{"compound": "the gas-phase dissociation MoO2MeCl → Mo(O)MeCl + O", "method": "ωB97M-V//ωB97X-D3(BJ)", "remark": "not checked against measurements; unsure, as CCSD(T) disagrees", "bond dissociation energy at 0 K [eV]": 6.16}
{"compound": "α-alumina", "system": "Cuᵢ, charge +2, spin 1/2, about Ci symmetry, nucleus: Al with 6 O at 1.81 to 1.99 Å and 1 Cu at 2.25 Å, 2.25 Å from the atom with the most spin, mean of 2 alike", "method": "PBEsol on HSE06 geometries", "remark": "the isotropic part lacks core polarization", "isotropic ²⁷Al hyperfine coupling a [MHz]": -5.53, "axial ²⁷Al hyperfine coupling b (A∥ = a + 2b) [MHz]": 0.77}
{"compound": "clean NiAl(110)", "system": "surface Al atom (bonded to 6 Ni and 4 Al, and to F of the adsorbate; 0.1 Å above the adsorbate-free surface's top heavy atom) beside reacted WF6 (split into F5W (on Al and Ni) and F (on Al)), areal coverage of 1.08 per square nanometer", "method": "PBEsol ΔSCF on r2SCAN+rVV10 geometries", "remark": "its lab check passed, but had no case like this; other products may be lower", "core-level Al 2p3/2 binding-energy shift (relative to the substrate's own line) [eV]": 0.40}
{"compound": "4H-silicon carbide", "system": "Cᵢ, total spin moment of 2 μB in the 0 charge state and 1 μB in the -1 charge state, with a metastable structure in the -1 charge state", "method": "DD-r2SCAN", "remark": "the spin is unsure", "mass-weighted displacement ΔQ between the charge states (0/-1) [amu^½ Å]": 0.62, "largest displacement of an atom between the charge states (0/-1) [Å]": 0.04}
{"compound": "dehydrated surface of amorphous SiO₂ bearing strained, exposed Si centers and 1.4 free OH groups per square nanometer", "system": "reaction GeCl4 → GeCl3* + Cl* (opening one of the surface's Si-O bonds), lateral cell area 1.45 nm², under 10 Pa of gas", "method": "transition-state theory on ωB97M-V//r2SCAN+rVV10", "remark": "r2SCAN+rVV10 missed its lab check on sticking probabilities; one patch of a glass that a learned potential made; the slab has a lower form; with estimated vibrations", "log10 of the rate constant of the reaction from the adsorbed state in s⁻¹ (250 °C)": 6.2}
{"compound": "[Ca(C₂H₄O₇P₂)(H₂O)₄]²⁻ anion in water", "system": "distorted pentagonal bipyramidal, singlet, ligand bound by 3 phosphoryl O, protonated at alcohol O; ligand, in any protonation state: 1-hydroxyethane-1,1-diphosphonate", "method": "B3LYP-D4/C-PCM with no outer waters", "O-H bond length of the most positive H [Å]": 0.969, "zero-point energy [kJ/mol]": 472.0, "coordination number of Ca": 7}
{"compound": "monoclinic (P21/c) HfO2 with Ti on 6.25% of the cation sites", "system": "clamped to the polar phase's (111) plane at +2% biaxial strain, in its own lowest orientation, one quasi-random Hf30Ti2O64 cell", "method": "r2SCAN", "remark": "not checked against measurements", "mean static permittivity (at fixed strain)": 20.2, "static permittivity normal to the film (at fixed strain, with its long axis at about 55° to the film's normal, its twofold axis at about 55° to the film's normal and the normal within its obtuse angle)": 21.3, "mean optical permittivity": 4.82, "lowest principal static permittivity (at fixed strain)": 15.9, "middle principal static permittivity (at fixed strain)": 21.8, "highest principal static permittivity (at fixed strain)": 22.7}
{"compound": "one Ru atom on a free-standing octahedral (1T) HfS₂ monolayer missing one S atom from its upper face", "system": "adatom arriving from the upper side, at its relaxed position, 47-atom periodic layer", "method": "r2SCAN+rVV10", "highest filled level relative to the vacuum (on the atom's side) [eV]": -5.85, "lowest empty level relative to the vacuum (on the atom's side) [eV]": -4.91}
{"compound": "single gas-phase pair of neutral Ar and Br atoms", "system": "lowest-energy state found, zero impact parameter, as a function of c.m. collision energy", "method": "scalar-relativistic ωB97M-V", "remark": "not checked against measurements", "distance of closest approach (at 1000 eV) [Å]": 0.532, "distance of closest approach (at 3000 eV) [Å]": 0.3578}
{"compound": "[Hf(C₆H₅O₂)(OH)(H₂O)₅]²⁺ in aqueous solution", "system": "dodecahedral, singlet, ligand bound by 1 phenolic O and 1 phenolic OH, protonated at coordinated phenolic O; ligand, in any protonation state: catecholate", "method": "ωB97M-V/SMD//B3LYP-D4 with no outer waters", "HOMO energy [eV]": -8.353, "LUMO energy (may be a diffuse state) [eV]": 0.391, "continuum solvation energy [kJ/mol]": -923.0, "dipole moment (about the center of mass) [D]": 16.61}
{"compound": "amorphous indium gallium zinc oxide with an atomic ratio of In:Ga:Zn = 1:4:1", "system": "O atom (neighbours Ga at 1.84 Å (which has 5 O), Zn at 1.99 Å (4 O), In at 2.20 Å (6 O), In at 2.52 Å (6 O); 3.57 Å from the defect) at interstitial H (charge -1; as H on metal; nearest metals Ga at 1.6 Å, Ga at 2.2 Å, Ga at 3.2 Å, Ga at 3.3 Å and In at 3.4 Å)", "method": "r2SCAN", "remark": "not checked against measurements; a learned potential made the glass; usually not the lowest form at this charge; includes a lasting rearrangement of the glass; without the cell's charged background, about 0.2 eV higher per unit of positive charge; with the core hole its sign may differ", "initial-state O 1s binding-energy shift (relative to its element's mean in the defect-free film) [eV]": -0.34, "initial-state O 1s binding-energy shift (relative to the same atom without the defect) [eV]": -0.37}
{"compound": "bixbyite indium oxide", "space_group": "#206", "system": "V_In–Mg_In, charge 0, spin 1, on the In site with 6 O at a mean 2.18 Å and the In site with 6 O at a mean 2.19 Å, about C1 symmetry, nucleus: O with 1 O at 1.21 Å, with the most spin", "method": "r2SCAN on HSE06 geometries", "remark": "in a test radical the isotropic part was over 25% off the all-electron value", "isotropic ¹⁷O hyperfine coupling a [MHz]": -57.3, "axial ¹⁷O hyperfine coupling b (A∥ = a + 2b) [MHz]": 43.1}
{"compound": "Cl-covered Si(001)-2×1", "system": "reaction Ge2H6(g) + Cl* → GeH3* + GeH3Cl(g) (exchange with a surface group; the two bonds swap partners) at a surface Ge atom next to Si, 2.36 nm² cell", "method": "r2SCAN+rVV10", "remark": "not checked against measurements; a lower path may exist; includes a rearrangement after desorption", "overall barrier (largest rise from any state to a later one, desorption included) [eV]": 2.12}
{"compound": "AlN (wurtzite), Mg content 16.7% and Ta content 8.33% of cation sites", "system": "(0001) film, εxx = εyy = 0%, single SQS cell (Al₃₆Mg₈Ta₄N₄₈), lowest unconstrained switching pathway found, 48 f.u. switched", "method": "r2SCAN+rVV10", "volume per cation site (at the transition state) [Å³]": 22.26, "c/a ratio (at the transition state)": 1.599, "calculated band gap (at the transition state) [eV]": 2.21}
{"compound": "adsorbed AlH₂Br on Mo(110)", "method": "detailed balance with unit sticking on r2SCAN+rVV10//rev-vdW-DF2", "remark": "the same calculation in rev-vdW-DF2 missed its lab check on binding energies; some starts fell apart, so it may be short-lived", "log10 of the desorption rate constant in s⁻¹ (200 °C)": -19.6, "log10 of the desorption rate constant in s⁻¹ (300 °C)": -13.3, "log10 of the desorption rate constant in s⁻¹ (400 °C)": -8.9}
{"compound": "Si(100)-(2×1) with coadsorbed NH₂ and H (one pair per dimer, all NH₂ along one edge of the dimer row)", "system": "band of the Si-N stretch of NH bonded to Hf and Si (one mode per cell) at the reacting site after the step N-H* + HfCl4 → N-HfCl3* + HCl, A_cell = 1.2 nm²", "method": "PBEsol", "remark": "not checked against measurements; the product may have lower forms", "infrared intensity (per cell, field normal to the surface) [km/mol]": 50}